Calculated properties

compound  symmetry  case  method  remark  result
BeZnSi₂P₄  Aem2  -  PET-MAD-S 1.6 (machine-learned potential)  -  G_VRH 58.54 GPa; E_VRH 143.2 GPa; maximum phonon frequency at Γ (simulation cell) 584.3 cm-1; relative energy E_rel (reference: I4̄ ordering) 37.61 meV per atom; Poisson's ratio from the Hill-averaged bulk and shear moduli 0.223; longitudinal wave speed cL in a polycrystal 7.452 km/s
Cs2FeF5  P4/mmm  -  PET-OMat-S (machine-learned potential)  -  G_VRH 11.29 GPa; E_VRH 28.68 GPa; maximum phonon frequency at Γ (simulation cell) 491.4 cm-1; Poisson's ratio from the Hill-averaged bulk and shear moduli 0.270; longitudinal wave speed cL in a polycrystal 3.087 km/s; vt (polycrystal) 1.732 km/s
Ni₂Cu₄Al₇Sn  Pm  -  MACE-MPA-0 (machine-learned potential)  -  G_VRH 36.61 GPa; E_VRH 97.84 GPa; Poisson's ratio from the Hill-averaged bulk and shear moduli 0.336; longitudinal wave speed cL in a polycrystal 5.179 km/s; vt (polycrystal) 2.572 km/s; Debye temperature from elastic constants 352.0 K
VCr4Mo2  R-3m  -  MACE-MPA-0 (machine-learned potential)  -  G_VRH 95.04 GPa; E_VRH 255.9 GPa; elastic tensor component C11 401.6 GPa; elastic tensor component C12 206.6 GPa; elastic tensor component C13 229.0 GPa; elastic tensor component C33 360.9 GPa
CdBi₂O₆  C2/m  -  MACE-MPA-0 (machine-learned potential)  -  G_VRH 32.35 GPa; E_VRH 86.28 GPa; Poisson's ratio from the Hill-averaged bulk and shear moduli 0.334; longitudinal wave speed cL in a polycrystal 3.903 km/s; vt (polycrystal) 1.951 km/s; Debye temperature from elastic constants 273.0 K
HgCl₂ (mercuric chloride)  R3̄m  -  rev-vdW-DF2  -  G_VRH 4.14 GPa; E_VRH 11.70 GPa; elastic tensor component C11 42.38 GPa; elastic tensor component C12 29.01 GPa; elastic tensor component C13 13.29 GPa
CoInCu₄  Pm  -  MACE-MPA-0 (machine-learned potential)  -  G_VRH 29.33 GPa; E_VRH 81.32 GPa; Poisson's ratio from the Hill-averaged bulk and shear moduli 0.386; longitudinal wave speed cL in a polycrystal 4.238 km/s; vt (polycrystal) 1.824 km/s; Debye temperature from elastic constants 258.1 K
Ti₂Nb₂WRu₃  P4mm  -  SevenNet-0 (machine-learned potential)  -  G_VRH 35.52 GPa; E_VRH 100.8 GPa; elastic tensor component C11 262.1 GPa; elastic tensor component C12 185.5 GPa; elastic tensor component C13 186.0 GPa; elastic tensor component C33 235.3 GPa
MoMnGe  P6̄2m  -  PET-OMat-S (machine-learned potential)  doubtful: it relaxed to a cell whose proportions differ from the given one's by over 8%  G_VRH 55.55 GPa; E_VRH 140.0 GPa; elastic tensor component C11 163.3 GPa; elastic tensor component C12 21.47 GPa; elastic tensor component C13 119.8 GPa; elastic tensor component C33 199.5 GPa
MoCoSi  F-43m  -  PET-OMat-S (machine-learned potential)  -  G_VRH 66.33 GPa; E_VRH 176.9 GPa; total energy with respect to the Pnma structure 296.7 meV per atom; Poisson's ratio from the Hill-averaged bulk and shear moduli 0.333; longitudinal wave speed cL in a polycrystal 6.101 km/s; vt (polycrystal) 3.051 km/s
RuPt₄NiGe₄  Amm2  -  PET-OMat-S (machine-learned potential)  -  G_VRH 50.10 GPa; E_VRH 136.1 GPa; Poisson's ratio from the Hill-averaged bulk and shear moduli 0.358; longitudinal wave speed cL in a polycrystal 4.191 km/s; vt (polycrystal) 1.968 km/s; Debye temperature from elastic constants 262.8 K
AuAg₂Se₂  C2/m  -  PET-OMat-S (machine-learned potential)  doubtful: it relaxed to a cell whose proportions differ from the given one's by over 8%  G_VRH 5.55 GPa; E_VRH 14.57 GPa; Poisson's ratio from the Hill-averaged bulk and shear moduli 0.313; longitudinal wave speed cL in a polycrystal 1.690 km/s; vt (polycrystal) 0.882 km/s; Debye temperature from elastic constants 98.48 K
HgCd2S2Se  R3m  -  PET-OMAD-S+D3(BJ) (machine-learned potential)  -  G_VRH 14.29 GPa; E_VRH 39.82 GPa; elastic tensor component C11 82.49 GPa; elastic tensor component C12 54.83 GPa; elastic tensor component C13 48.04 GPa; elastic tensor component C33 92.03 GPa
Ta₂Ni₃PdAu₂  Ibam  Ibam atomic arrangement with 50% mixed pairs  EAM (force field)  -  G_VRH 36.02 GPa; E_VRH 100.9 GPa; maximum phonon frequency at Γ (simulation cell) 225.5 cm-1; relative energy E_rel (reference: C222 ordering) -4.000 meV per atom; Poisson's ratio from the Hill-averaged bulk and shear moduli 0.400; longitudinal wave speed cL in a polycrystal 3.855 km/s
U₂Zr  P6/mmm  -  PET-MAD-S 1.6 (machine-learned potential)  -  G_VRH 26.87 GPa; E_VRH 73.88 GPa; elastic tensor component C11 151.4 GPa; elastic tensor component C12 113.7 GPa; elastic tensor component C13 50.81 GPa; elastic tensor component C33 160.1 GPa
LaCeCu₂Ge₂  P6̄m2  -  MACE-MPA-0 (machine-learned potential)  -  G_VRH 36.68 GPa; E_VRH 93.21 GPa; elastic tensor component C11 138.3 GPa; elastic tensor component C12 39.17 GPa; elastic tensor component C13 50.20 GPa; elastic tensor component C33 75.23 GPa